Calculated properties

Formula, Space group, Theory, Remark, Result
Pd2AuAgZn2 intermetallic, P-6m2, SevenNet-l3i5 (machine-learned potential), -, enthalpy of formation -0.30 eV per atom
MoRu2Al intermetallic, Fm-3m, GGA-PBEsol, without LO-TO splitting, highest optical phonon frequency at Γ 319 cm^-1